Computed values

With r²SCAN with semicore states, we obtain for an O atom (bonded to 3 In and 1 Ga at 1.83 to 2.34 Å) in amorphous InGaZnO$_4$ cooled from the melt at 3 K/ps (quenched, defect-free, sample ID 3) (remark: such values missed their lab check; a learned potential made the glass) a ¹⁷O quadrupolar coupling constant C_Q of -2.65 MHz.